bare wurtzite ZnO(10-10), surface Zn atom (bonded to 3 O, and to O of the adsorbate; level with the adsorbate-free surface's top heavy atom; one of 4 alike) beside the adsorbed product of the step Ti(OiPr)4 → Ti(OiPr)3* + OiPr*, coverage 0.75 per nm² by PBEsol ΔSCF on r2SCAN+rVV10 geometries (remark: its lab check passed, but had no case like this; its calibration, in a metal, may not carry over; the product may have lower forms) → BE(Zn 2p3/2) relative to E_vac of the surface prior to adsorption (single-line experimental calibration) 1026.19 eV